tetragonal Pd8Sb (I4/mmm) by r²SCAN → lightness (L*) 85, CIELAB red-green coordinate a* 0.00, yellowness (b*) 5, chroma in the CIE L*a*b* colour space 5
Y4PtTe2S (P2/m) by r²SCAN+rVV10 → lightness (L*) 57, CIELAB red-green coordinate a* 1, yellowness (b*) -4, chroma in the CIE L*a*b* colour space 4
tetragonal La2RhCu3Sb4 (P-4m2) by r²SCAN → lightness (L*) 77, CIELAB red-green coordinate a* 1, yellowness (b*) 3, chroma in the CIE L*a*b* colour space 3
monoclinic Ni2GaAs (P2_1/c) by r²SCAN → lightness (L*) 78, CIELAB red-green coordinate a* 1, yellowness (b*) 5, chroma in the CIE L*a*b* colour space 5